Simulation summary

Calculations on neutral antisite Sn on the Ge sublattice (site 3 of 4) in ordered Sn₀.₅Ge₀.₅Te (Cm, monoclinic) (48-atom supercell, referenced to the pure elements) with N12 (remark: doubtful: it includes the strain energy of another functional's geometry) yield a formation energy of -0.42 eV.